crystal; space group; system; method; result
tetragonal TaPt₁₂Al₃; No. 123; -; MS1; density of states within about 0.4 eV of the Fermi energy 0.420 states/eV per atom
monoclinic Mg₃ZnAl; No. 12; (001) surface plane, 8.3 Å film; PET-OMat-S (machine-learned potential); surface energy σ 0.74 J/m²
monoclinic LaCu₂F₆; No. 12; (110) surface plane, 3.7 Å film; DFT-HSE06; calculated band gap 0.62 eV
tetragonal YPd₅Te; No. 123; La incorporated on the Y sublattice (La(Y)), 1 in 4; SCAN+rVV10; density of states within about 0.4 eV of the Fermi energy 0.348 states/eV per atom